DFT results

Task: estimate the r²SCAN result for Al$_{3}$Sr$_{3}$Si$_{2}$ in Cmcm.
Answer: real part ε$_{1}$ of the complex permittivity for 633 nm light 6.1 and ε$_{2}$ at 633 nm 14

Q: What does r²SCAN give for ScMgAg3 in Cmcm?
A: The real part ε$_{1}$ of the complex permittivity for 633 nm light is -5.8 and the ε$_{2}$ at 633 nm is 12.

Task: estimate the r²SCAN result for La4Rh3Pt in Pmm2.
Answer: real part ε$_{1}$ of the complex permittivity for 633 nm light 2.8 and ε$_{2}$ at 633 nm 25

Task: estimate the r²SCAN result for Al$_{8}$Au$_{3}$Ca$_{3}$ in C2/m.
Answer: real part ε$_{1}$ of the complex permittivity for 633 nm light -4.2 and ε$_{2}$ at 633 nm 25

Q: What does r²SCAN give for Ru$_{2}$MnHf in P4/mmm?
A: The real part ε$_{1}$ of the complex permittivity for 633 nm light is 6.2 and the ε$_{2}$ at 633 nm is 21.

Task: estimate the r²SCAN result for BiPtSe in P213.
Answer: real part ε$_{1}$ of the complex permittivity for 633 nm light 5.8 and ε$_{2}$ at 633 nm 19

Task: estimate the r²SCAN result for AuY$_{2}$Ge$_{3}$ in Fmmm.
Answer: real part ε$_{1}$ of the complex permittivity for 633 nm light 2.0 and ε$_{2}$ at 633 nm 25

Task: estimate the r²SCAN result for HfIrAuZn in I-4m2.
Answer: real part ε$_{1}$ of the complex permittivity for 633 nm light 4.4 and ε$_{2}$ at 633 nm 26

Task: estimate the r²SCAN result for CuPtSr in Imma.
Answer: real part ε$_{1}$ of the complex permittivity for 633 nm light -4.9 and ε$_{2}$ at 633 nm 19

Task: estimate the r²SCAN result for Sc$_{6}$GeSe$_{2}$S$_{3}$ in C2/m.
Answer: real part ε$_{1}$ of the complex permittivity for 633 nm light 3.3 and ε$_{2}$ at 633 nm 6.1

Q: What does r²SCAN give for OsHoB$_{2}$ in Pnma?
A: The real part ε$_{1}$ of the complex permittivity for 633 nm light is 9.0 and the ε$_{2}$ at 633 nm is 20.

Task: estimate the r²SCAN result for La2AuGa7 in P-4m2.
Answer: real part ε$_{1}$ of the complex permittivity for 633 nm light -3.7 and ε$_{2}$ at 633 nm 30

Q: What does r²SCAN give for Zn$_{17}$AgY in R3m?
A: The real part ε$_{1}$ of the complex permittivity for 633 nm light is -11 and the ε$_{2}$ at 633 nm is 31.

Task: estimate the r²SCAN result for CuCo$_{2}$Ti in Fm$\bar{3}$m.
Answer: real part ε$_{1}$ of the complex permittivity for 633 nm light 5.2 and ε$_{2}$ at 633 nm 22

Q: What does r²SCAN give for MoW$_{4}$Nb in C2/m?
A: The real part ε$_{1}$ of the complex permittivity for 633 nm light is -0.85 and the ε$_{2}$ at 633 nm is 26.

Task: estimate the r²SCAN result for Ga$_{4}$Pd$_{6}$Ca in P$\bar{6}$m2.
Answer: real part ε$_{1}$ of the complex permittivity for 633 nm light -6.0 and ε$_{2}$ at 633 nm 16

Task: estimate the r²SCAN result for Zn$_{16}$IrLa$_{2}$ in R3m.
Answer: real part ε$_{1}$ of the complex permittivity for 633 nm light -6.9 and ε$_{2}$ at 633 nm 25

Task: estimate the r²SCAN result for ZnPdSr in Pnma.
Answer: real part ε$_{1}$ of the complex permittivity for 633 nm light -6.1 and ε$_{2}$ at 633 nm 18

Q: What does r²SCAN give for CuNi$_{3}$Co$_{2}$ in P4/mmm?
A: The real part ε$_{1}$ of the complex permittivity for 633 nm light is -14 and the ε$_{2}$ at 633 nm is 23.

Q: What does r²SCAN give for Ti6AlC4 in Cmcm?
A: The real part ε$_{1}$ of the complex permittivity for 633 nm light is 6.5 and the ε$_{2}$ at 633 nm is 19.

Task: estimate the r²SCAN+rVV10 result for YSr$_{3}$Te$_{4}$ in Cmmm.
Answer: real part ε$_{1}$ of the complex permittivity for 633 nm light 4.2 and ε$_{2}$ at 633 nm 0.73

Task: estimate the r²SCAN result for Ga$_{3}$ZnMg$_{3}$ in C2/m.
Answer: real part ε$_{1}$ of the complex permittivity for 633 nm light 0.68 and ε$_{2}$ at 633 nm 33

Task: estimate the r²SCAN result for Pd$_{8}$YSr$_{3}$ in R3m.
Answer: real part ε$_{1}$ of the complex permittivity for 633 nm light -5.8 and ε$_{2}$ at 633 nm 21

Q: What does r²SCAN give for InPdY$_{2}$ in P4/mmm?
A: The real part ε$_{1}$ of the complex permittivity for 633 nm light is -0.24 and the ε$_{2}$ at 633 nm is 12.

Q: What does r²SCAN give for ScRuRhSb in F-43m?
A: The real part ε$_{1}$ of the complex permittivity for 633 nm light is 13 and the ε$_{2}$ at 633 nm is 20.

Task: estimate the r²SCAN result for Ga$_{2}$ZnAgSr in I$\bar{4}$m2.
Answer: real part ε$_{1}$ of the complex permittivity for 633 nm light -4.4 and ε$_{2}$ at 633 nm 17

Task: estimate the r²SCAN result for Co$_{2}$LaGeB in I4mm.
Answer: real part ε$_{1}$ of the complex permittivity for 633 nm light 0.72 and ε$_{2}$ at 633 nm 17

Task: estimate the r²SCAN result for GaPd$_{9}$Zr$_{2}$ in P4/mmm.
Answer: real part ε$_{1}$ of the complex permittivity for 633 nm light 14 and ε$_{2}$ at 633 nm 41

Q: What does r²SCAN give for CaMg4Au in Pmma?
A: The real part ε$_{1}$ of the complex permittivity for 633 nm light is -17 and the ε$_{2}$ at 633 nm is 15.

Task: estimate the r²SCAN result for Ga$_{3}$ZnBa in I$\bar{4}$m2.
Answer: real part ε$_{1}$ of the complex permittivity for 633 nm light 7.1 and ε$_{2}$ at 633 nm 26

Task: estimate the r²SCAN result for In$_{2}$IrSc in Cmcm.
Answer: real part ε$_{1}$ of the complex permittivity for 633 nm light 6.3 and ε$_{2}$ at 633 nm 22

Q: What does r²SCAN give for Zn$_{2}$PtLa$_{2}$ in C2/m?
A: The real part ε$_{1}$ of the complex permittivity for 633 nm light is -10 and the ε$_{2}$ at 633 nm is 12.